Calculated properties

Calculations on Pb substituting for Al (site 1 of 3) in Ca2MgAu3Al4 in C222 (1 in 12) with r2SCAN+SOC yield an average DOS within approximately ±0.4 eV of the Fermi level of 0.454 states/eV per atom.
With GGA-PBEsol, we obtain for neutral titanium on the hafnium site (Ti_Hf) in Hf3 N8 Ti1 Zr3 in R-3m, rhombohedral (30-atom simulation cell) an average DOS within approximately ±0.4 eV of the Fermi level of 0.256 states/eV per atom.